Computed values

- CsPdPb [P21/m]: DFT (PBEsol) magnetic moment per atom 0.00 μB/atom
- Nd14Ti15O39S12 [Cmm2]: r2SCAN, of the electrons alone, at long wavelengths refractive index n 2.436, linear birefringence 0.048
- MgPdSn [Pnma]: r2SCAN meta-GGA formation energy -0.52 eV per atom
- Ge2SiH [R-3m]: r2SCAN+rVV10 (remark: or more) m_h* along the heaviest direction 50 mₑ
- Al2Zr3Te8Cl2 [P-3m1], element: Te: r2SCAN, with a core hole average Te 3d5/2 binding energy (core-hole method) 572.65 eV, site-to-site spread in Te 3d5/2 binding energy (max − min) 2.33 eV
- ScIn(PO4)2 [I-4m2]: r2SCAN meta-GGA proportion of κ_L due to wave-like phonon tunnelling at room temperature (Boltzmann equation, r2SCAN) 4 %, lattice thermal conductivity anisotropy ratio κ_max/κ_min at room temperature (BTE, r2SCAN) 1.26, minimum principal component of κ_ph(300 K) from the BTE at the r²SCAN level 8.75 W/m-K, mean fractional phonon linewidth at room temperature from r²SCAN Boltzmann transport calculations 1.4 %, max. principal κ_L (300 K, BTE, r2SCAN) 11.00 W/m-K, phonon MFP at 50% of cumulative κ_L at room temperature from the Boltzmann transport equation with r2SCAN 29.9 nm
- KAsO2 [Pbcm]: the Bethe-Salpeter equation (on r2SCAN's bands) lowest singlet exciton binding energy from the Bethe–Salpeter equation 1.601 eV, E(first bright exciton) − E(S_1) 0.000 meV, offset above S_1 of the lowest singlet exciton that is not optically dark 0.000 meV, total oscillator strength of the lowest bright exciton 2.36 per nm³, oscillator strength f of the lowest-energy bright exciton, maximized over light polarization 7.1 per nm³, exciton singlet–triplet splitting 595.1 meV
- Tl3TaS4 [I-43m]: r2SCAN meta-GGA electron effective mass m* 1.17 mₑ
- SmTm [Fd-3m]: DFT (PBEsol) PBEsol (∂P/∂T)_V at room temperature 1.36 MPa/K, PBEsol magnitude of the thermal pressure coefficient αK_T at room temperature 1.36 MPa/K
- 3R-Ta2CS2 [R-3m]: r2SCAN meta-GGA hyperbolic bandwidth 0.00 eV, chroma C* 7, L* value 69, a* -5, b* color value (+ yellow, − blue) 5, minimum principal-axis plasma energy ħω_p,min 1.87 eV
- AlBO3 [R-3c]: HSE06 hybrid DFT theoretical VBM–CBM gap 7.17 eV
- NbP [I41md]: r2SCAN meta-GGA formation energy -1.11 eV per atom